[LAK on r2SCAN geometries] amorphous InGaO_x (In/Ga = 1/5), Ga atom (bonded to 4 O; 3.59 Å from the defect) at interstitial H (charge +1; as a hydroxyl; nearest metals Ga at 2.3 Å, Ga at 2.5 Å, Ga at 2.5 Å, Ga at 2.7 Å and Ga at 3.2 Å) (remark: such values missed their lab check; a learned potential made the glass): ⁷¹Ga NMR quadrupolar coupling parameter C_Q = 23.0 MHz